r²SCAN predicts that monoclinic lanthanum nickel platinum silicide (La₄Ni₃PtSi₄) (C2) has a mean bond length at the Ni site for 3-fold coordination of 2.360 Å and a mean bond length at the Pt site for 3-fold coordination of 2.497 Å.